crystal, case, method, remark, result
pristine Ge(001)(2×1), "band of the bend of GeH bonded to three Ge (2 modes per cell) at the reacting site after the step SiH3CH3(g) → SiH2CH3* + H* (at the two atoms of one dimer (bare Ge and bare Ge)), computational cell 2.6 nm² in area", rev-vdW-DF2, the product may have lower forms, harmonic wavenumber (intensity-weighted mean) 522 cm-1
zircon (ZrSiO₄), "ruthenium dopant on a zirconium site (RuZr), each chemical potential set to the energy per atom of the pure element", DFT-HSE06, a hybrid suits this metal reservoir poorly; not checked against measurements, formation energy with Fermi level in mid gap 10.19 eV; most stable charge with Fermi level in mid gap -1 e; formation energy with Fermi level at valence band top (charge +2) 8.93 eV; formation energy with Fermi level at valence band top (charge +1) 9.31 eV; formation energy with Fermi level at valence band top (charge 0) 10.66 eV; formation energy with Fermi level at valence band top (charge -1) 13.42 eV
Al–ligand bond scission in adsorbed Al(CH₃CH(CH₂)CH₃)3F yielding surface-bound Al(CH₃CH(CH₂)CH₃)2F and CH₃CH(CH₂)CH₃ fragments on Al/Ir-terminated IrAl(110), -, harmonic transition-state theory on RPBE//rev-vdW-DF2, a bond is so stretched that an adsorbate may be little more than its pieces; the path may not begin at the reactant's pose; DFT didn't follow the whole path, "log10 of the forward rate constant in s⁻¹ (200 °C) 2.2; log10 of the forward rate constant in s⁻¹ (300 °C) 4.0; log10 of the forward rate constant in s⁻¹ (400 °C) 5.2; log10 of the backward rate constant in s⁻¹ (300 °C, per site at unit coverages) -5.9"
non-polar Pbcn phase of Hf₀.₇₅Zr₀.₂₅O₂ with 6.25% of the cations replaced by Ga and 1.56% of the O sites vacant for charge compensation, "cell and ions relaxed to zero stress, single Hf₂₃Zr₇Ga₂O₆₃ SQS cell", r²SCAN+rVV10, not checked against measurements, energy relative to the polar Pca21 phase 69.5 meV per formula unit